Calculated properties

Calculations on Hf$_3$TaC$_2$N$_2$ in P4/mmm (in the Hf$_3$ZrC$_2$N$_2$ lattice) with r²SCAN+SOC yield a density of states within about 0.2 eV of the Fermi level of 0.287 states/eV per atom. With PET-OMAD-S (machine-learned potential), we obtain for KNa$_2$Au$_3$As$_2$ in R$\bar{3}$m a shear modulus (Hill average) of 12.91 GPa, a Young's modulus (Hill average) of 34.27 GPa, an elastic constant C11 of 50.67 GPa, an elastic constant C12 of 25.63 GPa, an elastic constant C13 of 22.49 GPa and an elastic constant C33 of 54.82 GPa.